At the RPBE on rescaled r2SCAN geometries level, a freestanding 1.1 nm (100) film of Mo in Im-3m (7 atomic layers, with 10.1 F atoms/nm² adsorbed in an ordered layer on the top face, 300 K, current along [011]) (remark: not checked against measurements; for the clean film: functionals differ widely on its moments) shows a fraction of the adsorbate-free film's ballistic conductance along the same lattice direction of 0.790. According to ωB97M-V//ωB97X-D3(BJ), the gas-phase dissociation Zn(nBu)⁺ → Zn + nBu⁺ (rearranged) (remark: not checked against measurements) has a dissociation energy (T = 0 K) of 0.64 eV. According to TASK on r2SCAN geometries, P-substituted SiGe (F-43m, 3.7% P occupancy on the Ge site, 8.7×10²⁰ cm⁻³) (ordered alloy, periodic array of neutral dopants, at the undoped r2SCAN lattice, no spin-orbit coupling) (remark: not checked against measurements) has a VBM shift upon doping, with host-core alignment of -0.069 eV, a retained spectral weight at the valence band maximum (VBM) of 98 %, a P contribution to the valence band maximum of 1.1 %, a conduction-band shift ΔE_c relative to the undoped crystal, aligned at the host cores of -0.106 eV, an unfolded spectral weight of the conduction band minimum of 96 % and a phosphorus character of the conduction band edge of 4.4 %. At the RPBE at r2SCAN's lattice level, the Y_{Zr}–Cl_{O} center in monoclinic ZrO2 in P21/c (charge +4, at a 3-fold site of O, C1 symmetry, atom: the defect's Cl, with 4 O, 3 Zr and 1 Y as neighbours) (remark: the structure may be metastable in r2SCAN; may depend on the cell's size and k-points) shows a largest wavenumber from the one-atom partial Hessian (rest of the lattice frozen) of 447 cm⁻¹. According to r²SCAN, a Zn atom (with a share of the trapped electrons; neighbours O at 1.93, 2.00 and 2.08 Å; nearest metal In at 2.52 Å; 1.8 Å from the defect) at an O vacancy holding one H (charge -1; as H on metal; the missing O was bonded to 1 In, 1 Ga and 1 Zn; nearest metals Zn at 1.8 Å, In at 1.8 Å, In at 2.8 Å, In at 2.9 Å and Ga at 3.1 Å) in amorphous multicomponent oxide with In, Ga and Zn cations in a mole ratio of 4:2:3 (remark: a learned potential made the glass; metals trap two of the electrons, and in HSE06 such forms are almost never as stable as charge +1) has an excess s-electron population in the atomic sphere over that of the same atom in the absence of the defect of 0.05. According to RPBE//r2SCAN+rVV10, Cl-covered AlN(10-10) at a coverage of 8.6 Cl atoms/nm², starting from the clean surface (0.93 nm² cell) (remark: a rebuilt layer, which a real surface needn't reach) has a ΔV_vac relative to the unmodified surface, referenced to the bulk-like potential in the slab interior of 2.23 eV. At the PBEsol on HSE06 geometries level, the P_{Si}–Ge_{Si} center in α-quartz SiO2 in P3221 (charge 0, spin 1/2, about C1 symmetry, nucleus: Si with 4 O at 1.60 to 1.62 Å, 3.15 Å from the atom with the most spin) (remark: this charge is never the stable one; the isotropic part lacks core polarization) shows an A_iso(²⁹Si) of -19.6 MHz and an anisotropic ²⁹Si hyperfine constant b (A∥ = a + 2b) of -1.28 MHz. At the HSE level, the Σ7 (111) twist grain boundary in diamond-cubic C (remark: not checked against measurements; the cut leaves faces that lie above the crystal's plain ones) shows a work of separation, W_sep of 8.55 J m-2. According to DLPNO-CCSD(T)/CBS//B3LYP-D4 plus ωB97M-V/SMD solvation with no outer waters and a literature proton hydration energy, C6H5O2⁻ = C6H4O2²⁻ + H⁺ in water (ligand, in any protonation state: catecholate) (remark: the same calculation in ωB97M-V/SMD missed its lab check; the method's mean absolute error on like measurements is 3.2 log units) has a pKa (25 °C) of 22.9. At the optB88-vdW//rev-vdW-DF2 level, Al(N(CH3)3) adsorbed on Ir(111) (remark: the same calculation in rev-vdW-DF2 missed its lab check) shows an E_f (vs. Al(s), CH4(g), NH3(g), H2(g)) of -0.60 eV. According to r²SCAN, an O vacancy in amorphous In-Ga oxide (In:Ga = 3:1) (180-atom sample no. 2) (remark: a learned potential made the glass; not checked against measurements) has a minimax barrier for long-range diffusion starting at the lowest-energy site, charge state +2 of 1.55 eV. According to r²SCAN, cubic antiperovskite La3AlN (r2SCAN structure) (remark: without dispersion, so weakly bound layers or chains may lie too far apart) has a mean Fermi velocity v_F of 4.95 ×10⁵ m/s. According to HISS, amorphous In-Zn-O (In:Zn = 1:3) containing one interstitial O2 molecule (at a site beside a void where it rests at charge 0 as a triplet O2 molecule, with O bonded to no metal, and O bonded to Zn at 2.30 Å, Fermi level at the conduction band minimum, against O2 gas) (remark: a learned potential made the glass; not checked against measurements, and a related check on crystals missed; without dispersion; one site in one model) has a charged-state formation energy (q = 0) of 1.36 eV, a charged-state formation energy (q = -1) of 0.35 eV and a charged-state formation energy (q = -2) of -0.50 eV. At the HSE level, H_i defect in amorphous In-Ga-Zn oxide, cation ratio In:Ga:Zn = 5:1:6 (162-atom sample no. 5, Fermi level at the conduction band minimum, against ½H2) (remark: a learned potential made the glass; not checked against measurements; the trap may ionise in a larger cell) shows a lowest formation energy over all sites for a hydroxyl next to two trapped electrons at charge -1 of 0.06 eV. At the binary-encounter-Bethe (BEB) theory on Hartree-Fock orbitals with an ωB97M-V threshold level, gaseous GeF2(NH2) (name: amidodifluorogermanium) (remark: not checked against measurements) shows a peak electron-impact TICS of 6.82 Å² and a peak position of the electron-impact ionization cross section of 96 eV. According to GGA-PBEsol, a (111)-stacked superlattice of MgO and BeO, both in the sodium chloride structure (4 and 2 cation planes in turn, stress-free) (remark: not checked against measurements; the rock-salt cell is partly reconstructed) has a ΔE vs. 0.667 rocksalt MgO + 0.333 wurtzite BeO of 231.5 meV per formula unit. At the r²SCAN level, interstitial C in diamond-cubic Ge in Fd-3m (at the measured lattice, charge 0) (remark: such values missed their lab check; the ground state's spin is unsure; one k-point can split like atoms by about 0.3 eV) shows a Ge 2p binding energy shift from the defect-free crystal in the initial-state approximation, for one atom 3.7 Å from the defect centre (lower value of 2 site types at this distance) of -0.06 eV, an initial-state chemical shift of the germanium 2p binding energy, referenced to the perfect lattice, for the atom with the higher value of 2 distinct kinds lying 3.7 Å from the centre of the defect of 0.09 eV, a Ge 2p ΔBE (initial state, defective minus perfect crystal, 2-atom average at 3.9 Å from the defect center) of 0.17 eV, a Ge 2p E_B(defective) − E_B(pristine) in the initial-state picture for an atom 4.0 Å from the defect centre of -0.08 eV and a Ge 2p E_B(defective) − E_B(pristine) in the initial-state picture for an atom 4.1 Å from the defect centre of 0.02 eV. At the r²SCAN level, an H atom (neighbours Zn at 1.68 Å (which has 3 O), Ga at 1.95 Å (4 O); nearest O at 2.62 and 2.69 Å) at interstitial H (charge 0; as H on metal; nearest metals Zn at 1.7 Å, Ga at 2.0 Å, Zn at 3.3 Å, Zn at 3.7 Å and In at 3.7 Å) in reduced-density amorphous InGaZnO4 (ρ = 4.75 g cm⁻³) (remark: a learned potential made the glass; the structure isn't a minimum in HSE06; this form is never the stable one in HSE06) shows a s contribution to the local spin moment in the PAW sphere of 0.132 electrons. At the optB88-vdW//rev-vdW-DF2 level, CH3CC on Cu(111) (remark: the same calculation in rev-vdW-DF2 missed its lab check) shows a formation energy referenced to gas-phase CH4 and H2 of 4.10 eV. According to HSE06 ΔSCF on r2SCAN geometries, the Si_{N}–B_{Si} center in β-Si3N4 (charge +2, on the N site with 3 Si at 1.73 Å, atom: Si with 2 N at 1.88 to 2.02 Å, 2 Si at 2.22 to 2.32 Å and 1 B at 2.35 Å, part of the defect) (remark: such values missed their lab check; the frozen core may make Si's shifts 10 to 20% too large) has a Si 2p BE shift vs. pristine crystal of 0.36 eV. According to HSE06 (relaxed in HSE06), incorporated water (one molecule, as H2O or two hydroxyls) in amorphous In-Ga-Zn-O with [In]:[Ga]:[Zn] = 3:2:1 (at a site beside a void where it rests at charge 0 as two hydroxyls, with O bonded to In at 2.19 Å, In at 2.27 Å, In at 2.38 Å, and O bonded to Ga at 1.96 Å, Ga at 2.02 Å, Fermi level at the conduction band minimum, against water vapour) (remark: a learned potential made the glass; not checked against measurements, and a related check on crystals missed; without dispersion; one site in one model) has a charged-state formation energy (q = 0) of -0.22 eV. At the CCSD(T)//ωB97X-D3(BJ) level, the gas-phase dissociative ionization e⁻ + MoCl(NH2) → Mo(NH2)⁺ + Cl + 2 e⁻ (remark: not checked against measurements) shows a 0 K thermochemical threshold energy of 11.18 eV. According to r²SCAN, an O atom (bonded to 3 Ga; 2.61 Å from the defect) at an O vacancy holding one H (charge -1; as H on metal; the missing O was bonded to 2 Ga and 1 Zn; nearest metals Ga at 1.2 Å, Ga at 1.8 Å, Zn at 2.5 Å, Ga at 3.3 Å and Ga at 3.3 Å) in amorphous oxide of Ga and Zn in the atomic ratio 5:1 (remark: not checked against measurements; a learned potential made the glass; metals trap two of the electrons, and in HSE06 such forms are almost never as stable as charge +1; without the cell's charged background, about 0.2 eV higher per unit of positive charge; with the core hole its sign may differ) has an initial-state O 1s core-level binding energy shift relative to the O average in the defect-free film of 0.50 eV and an initial-state ΔBE(O 1s) vs. the same atom without the defect of 0.07 eV. According to r2SCAN+rVV10, the reaction N-H* + Hf(NMe2)4 → N-Hf(NMe2)3* + HNMe2 (Hf(NMe2)4 = tetrakis(dimethylamido)hafnium) on amorphous Si2N2O surface model with NH2, OH and NH groups at respective areal densities of 1.7, 3.4 and 3.4 nm⁻² (1.18 nm² cell) (remark: not checked against measurements; its edge-sharing tetrahedra may be unusually reactive; one patch of a glass that a learned potential made; the slab has a lower form) has an E(adsorbed products) − E(separated reactants) of -1.74 eV, a net reaction energy with reactants and products at infinite separation of -1.28 eV and an energy required to desorb the gaseous product of 0.46 eV.